crystal  symmetry  method  elastic constant (C46) [GPa]
AlBaGaO4  C2  r2SCAN  1.5